amorphous SiO2 film surface with an areal OH density of 4.1/nm², reaction O-H* + CoCp(CO)2 → O-Co(CO)2* + CpH (CoCp(CO)2 = dicarbonyl(cyclopentadienyl)cobalt) at a full inhibitor layer of acetic acid (bound by AcOH + OH* → C2H3O2* + H2O; 3.4 per nm²), less one molecule per cell,, 1.45 nm² cell by r²SCAN+rVV10 (remark: one patch of a glass that a learned potential made; the slab has a lower form) => transition-state Bader charge of the reacting O atom -1.46 e, transition-state Bader charge of the reacting H atom 0.41 e, transition-state Bader charge of the reacting Co atom 0.83 e, transition-state Bader charge of the reacting C atom -0.16 e
chlorinated monoclinic HfO2(-111) surface with 2.3 terminal and 6.9 bridging Cl atoms per nm², reaction Cl* + RuO4 → RuO4Cl* (bound by one of its O in the place of that Cl), 1.31 nm² cell, gas at 10 Pa by transition-state theory on rev-vdW-DF2//r²SCAN+rVV10 (remark: this method missed its lab check on sticking probabilities; includes the strain of a crowded layer) => activation energy of the reaction from the adsorbed state, from the local Arrhenius slope at 250 °C 1.13 eV, log10(k/s⁻¹) from the adsorbed state at 250 °C 0.1, common logarithm of the rate coefficient for the reverse process (per second) at 250 °C 10.1, log10 of the forward rate per site in s⁻¹ at 250 °C, ignoring the reverse reaction -9.1
bare TiN(100), Mo(CO)6 adsorbed on a full inhibitor layer of methanesulfonic acid (bound by MeSO3H → CH3SO3* + ½ H2; 5.6 per nm²), less one molecule per cell,, 1.78 nm² cell, gas at 10 Pa by transition-state theory on optB88-vdW//r²SCAN+rVV10 (remark: not checked against measurements; with estimated vibrations) => log10 of the equilibrium fractional coverage of the molecular (non-dissociated) precursor state at 250 °C, ignoring its reactions -3.8
bare Ru(0001) surface, reaction CCTBA → Co2(CO)5(C6H10)* + CO* (CCTBA = dicobalt hexacarbonyl tert-butylacetylene) at a full inhibitor layer of aniline (bound by aniline → C6H6N* + ½ H2; 1.9 per nm²), 1.57 nm² cell by r²SCAN+rVV10 (remark: not checked against measurements; other bonds change too) => reaction energy to the adsorbed products, relative to the separated reactants -4.68 eV
bare Cu(111) surface, bis(ethylcyclopentadienyl)ruthenium adsorbed on a full inhibitor layer of 1-hexene (bound by BuCHCH2 → C6H11* + ½ H2; 2.7 per nm²), less one molecule per cell,, 1.48 nm² cell, gas at 10 Pa by transition-state theory on r²SCAN+rVV10 (remark: not checked against measurements; the inhibitors move aside, over an unknown barrier; with estimated vibrations) => log10 of the equilibrium fractional coverage of the molecular (non-dissociated) precursor state at 250 °C, ignoring its reactions -3.2
bare W(110), reaction Mo(NMe2)4 → C8H23MoN4* + H* (by C-H scission; Mo(NMe2)4 = tetrakis(dimethylamido)molybdenum) at a full inhibitor layer of butanethiol (bound by BuSH → C4H9S* + ½ H2; 6.1 per nm²), 1.48 nm² cell, gas at 10 Pa by transition-state theory on optB88-vdW//r²SCAN+rVV10 (remark: not checked against measurements; from a constrained structure, not a true saddle; with estimated vibrations) => activation energy of the reaction from the adsorbed state, from the local Arrhenius slope at 250 °C 7.49 eV, log10(k/s⁻¹) from the adsorbed state at 250 °C -63.5, base-10 logarithm of the reactive sticking coefficient, 250 °C -77.3
(0001) facet of wurtzite-type ZnO bearing 5.6 bridging hydroxyl (OH) groups per square nanometer, reaction MoF6 → MoF5* + F*, 1.08 nm² cell by HSE06-D3(BJ)//r²SCAN+rVV10 (remark: not checked against measurements; other bonds change too; the polar slab has an unscreened field) => reaction energy to the adsorbed products, relative to the separated reactants -3.72 eV
amorphous Al2O3 film surface with an areal OH density of 7.2/nm², reaction MoCl5 → MoCl4* + Cl* at a full inhibitor layer of 1,2-ethanedithiol (bound by ethanedithiol + OH* → C2H5S2* + H2O; 2.7 per nm²), 1.11 nm² cell, gas at 10 Pa by transition-state theory on HSE06-D3(BJ)//r²SCAN+rVV10 (remark: not checked against measurements; from a constrained structure, not a true saddle; its electronic state is in doubt; one patch of a glass that a learned potential made; the slab has a lower form; with estimated vibrations) => log10(k/s⁻¹) from the adsorbed state at 400 °C 1.9